First-principles data

gaseous HfH3⁻, singlet, anion of: hafnium trihydride
functional: PBE0-D3(BJ)//ωB97X-D3(BJ)
remark: a ground state's spin is unsure
E(triplet) − E(singlet): 0.03 eV

initially bare wurtzite ZnO(10$\bar{1}$0) with 1.5 × 10¹⁴ O cm⁻² each replaced by 2 Br, 1.34 nm² surface cell
functional: rev-vdW-DF2//r2SCAN+rVV10
vacuum potential energy step change from the unmodified surface, relative to the deep-slab potential: 0.39 eV

a Si vacancy near the interface of Si4O5N2 on Si(001), 5.0 Å into the Si from interface 2, at a site bonded to 4 Si
functional: DFT-r2SCAN
remark: one site in one model; shallow levels aren't counted; the defect moves or rebonds away from this site; a nearby site is lower; a lower state of another sort isn't counted
stable charge state at the Si VBM: 0.00 e
charge state of lowest formation energy at the Si conduction band minimum: -1 e

elementary step MoOF* + * → MoO* + F* on Mo(111)
functional: harmonic transition-state theory on optB88-vdW//rev-vdW-DF2
remark: the same calculation in rev-vdW-DF2 missed its lab check on barriers
log10(k$_{1}$/s⁻¹), forward step, T = 200 °C: 8.8
log10(k$_{1}$/s⁻¹), forward step, T = 300 °C: 9.5
log10(k$_{1}$/s⁻¹), forward step, T = 400 °C: 10.1
log10 of the reverse rate constant in s⁻¹ at 300 °C, per site at unit coverages: 10.9

amorphous HfO2 with 6.7 OH per nm², reaction [C11H19O2]* + HfCp(NMe2)3 → NMe2* + [C11H19O2]Hf(C5H5)(NMe2)2* (HfCp(NMe2)3 = (cyclopentadienyl)tris(dimethylamido)hafnium) at a full inhibitor layer of 2,2,6,6-tetramethyl-3,5-heptanedione (enol) (bound by Hthd + OH* → C11H19O2* + H2O; 1.7 per nm²), 1.19 nm² cell, gas at 10 Pa
functional: transition-state theory on optB88-vdW//r2SCAN+rVV10
remark: not checked against measurements; from a constrained structure, not a true saddle; one patch of a glass that a learned potential made; with estimated vibrations
log k (base 10, k in s⁻¹) for the surface reaction from the adsorbed state at 250 °C: -36.1

Ge-doped monoclinic ZrO$_{2}$ (P21/c) with 6.25% of cation sites substituted, -3% biaxial strain relative to the polar phase's (001) plane, lowest-energy orientation for this phase, one Zr$_{30}$Ge$_{2}$O$_{64}$ SQS cell
functional: DFT-r2SCAN
remark: not checked against measurements
average clamped static dielectric constant: 19.3
static ε^S$_{33}$ in the film frame, long axis along the normal and twofold axis in the plane: 16.2
average ion-clamped dielectric constant ε$_{∞}$: 4.84
lowest principal low-frequency permittivity at constant strain, electronic plus ionic: 16.0
median principal value of the static relative permittivity tensor, constant strain: 20.5
largest principal static ε$_{r}$ at constant strain: 21.4

Si substituting for one Ta atom at a depth of 1.2 Å in Si-terminated TaSi$_{2}$(10$\bar{1}$2), optimized geometry has Si off its nominal site
functional: rev-vdW-DF2
remark: this method missed its lab check on pure metals
E$_{sub}$ (Si replacing Ta, solid Si and Ta as references): 2.23 eV
segregation energy ΔE$_{seg}$ referenced to a like site 4.2 Å beneath the surface (negative values favour this site): -1.68 eV

amorphous mixed oxide of indium, gallium and zinc in the atomic proportions 4:1:1, Zn atom (bonded to 5 O at 1.90 to 2.48 Å), sample 4, generated by quenching, no defect introduced
functional: r2SCAN with semicore states
remark: such values missed their lab check; a learned potential made the glass
zinc-67 quadrupolar coupling C_Q: 40.2 MHz